With HSE, we obtain for Cu3AsSe4 [Pmm2] a density of states within about 0.4 eV of the Fermi level of 0.332 states/eV per atom.

With rMS-RPBEl, we obtain for Co2Pt7 [P-31m] a volume of 14.3 Å³/atom.